The (12̄1) face of PbHg₁₀RuSe₄S₈ in P1 was studied in r2SCAN+rVV10 (remark: may be polar), where its E_surf equals 0.4 J m-2.
The (100) face of InPO₄ in I4₁/amd was studied in r2SCAN meta-GGA, where its E_surf equals 0.7 J m-2.
Within r2SCAN meta-GGA, ZrTi₂N₃ in P3₁12 is found to have a magnetic moment per atom of 0.0 μ_B/atom.
BiIrS₃ in Pnma was studied in r2SCAN+rVV10, where its weighted surface energy γ̄ (Wulff shape) equals 0.73 J m-2, its proportion of the equilibrium particle surface occupied by the dominant facet type equals 37 %, its equilibrium crystal shape (ECS) flatness equals 1.52, its elongation of the Wulff polyhedron equals 1.12, its equilibrium morphology sphericity equals 0.86 and its 5 nm particle formation energy equals -0.365 eV atom⁻¹.
Within HSE06, with the vacuum from r2SCAN+rVV10, the (100) face of K₂MgNb₂O₄F₆ in Fmm2 is found to have an ionization energy I from DFT-HSE06 of 9.11 eV and an EA (HSE06, most stable surface) of 5.66 eV.
Bi₁₂RuO₂₀ in R3 was studied in HSE06 hybrid DFT, where its theoretical minimum direct band gap equals 2.36 eV and its theoretical E_g^SOC equals 2.07 eV.
Within r2SCAN meta-GGA, La2Rh3Al in R-3m is found to have an E_f of -0.9 eV atom⁻¹.
BiSc3Ge12Se18 in R-3 was studied in r2SCAN+rVV10, where its D_calc equals 5.41 g/cc, its formation energy with respect to competing phases equals 58 meV atom⁻¹ and its cohesion energy equals 3.89 eV atom⁻¹.